Simulation summary

The reaction Co(CO)3(NO) → Co(CO)2(NO)* + CO (neutral ligand's displacement) on low-cristobalite SiO$_2$(101) with 4.9 single silanol groups per square nanometre (periodic surface cell, 1.63 nm²) was studied in r2SCAN+rVV10, where its Co-O bond length of the newly formed bond in the product equals 2.09 Å.